Calculated properties

We ran SevenNet-0 (machine-learned potential) on InSc3Sr2O8 (Cm, no. 8) (+1.5% (100) biaxial strain) (remark: without LO-TO splitting) and found that its top optical phonon is 614 cm⁻¹.
When AuBa2P (Fm-3m, no. 225) (-0.75% (111) biaxial strain) is calculated with GGA-PBEsol, the energy relative to the unstrained cell is 0.817 meV/atom and the mean in-plane stress, positive in tension is -0.608 GPa.
When Cu2GeSe2Te (Imm2, no. 44) is calculated with PET-MAD-S 1.6 (machine-learned potential) (remark: without LO-TO splitting), the top optical phonon is 254 cm⁻¹.
When InBi3Se3Te3 (R3m, no. 160) is calculated with vdW-DF-cx, the hole mass (harmonic mean over directions) is 0.558 m_e.
When AlCu2Pt (P4/mmm, no. 123) is calculated with RPA@r2SCAN, the energy of formation is -0.48 eV per atom.
We ran SevenNet-0 (machine-learned potential) on InGa3P2Bi2 (Amm2, no. 38) (remark: doubtful: it relaxed to a cell whose proportions differ from the given one's by over 8%) and found that its bulk modulus is 39 GPa.
When Hg3SSeTe (P3m1) is calculated with DFT-LDA, the volume is 28.5 Å³ per atom.
We ran TM on Hg4Se3S (P-43m) and found that its volume is 28.4 Å³ per atom.